First-principles data

Formula; Symmetry; Case; Method; Remark; Result
trigonal HfSTe; No. 156; 2D slab, 1 layer thick; rVV10; -; cleavage energy 0.38 J/m2
monoclinic Sr₃Mg₂In₉; No. 12; -; r²SCAN; -; "lattice constant a 15.24 Å; lattice constant b 10.99 Å; lattice constant c 4.856 Å"
Mg2Sn5; P4/mbm; -; r²SCAN; doubtful; density of states within about 0.4 eV of the Fermi level 0.428 states/eV per atom
orthorhombic RuCoAl₂; No. 25; neutral C interstitial defect, 24-atom host supercell, chemical potentials taken from the elemental phases; GGA-PBEsol; -; defect formation energy 1.81 eV